DFT results

## TaWCSi (space group R3m), on the lattice of TaNbCSi
DFT (PBE) results
density of electronic states g(E) within roughly 0.2 eV on either side of the Fermi level: 0.734 states/eV per atom
average band velocity magnitude at EF: 4.059 10⁵ m/s

## Au6SnGe (space group Pmm2)
DFT (PBE) results
density of electronic states g(E) within roughly 0.2 eV on either side of the Fermi level: 0.287 states/eV per atom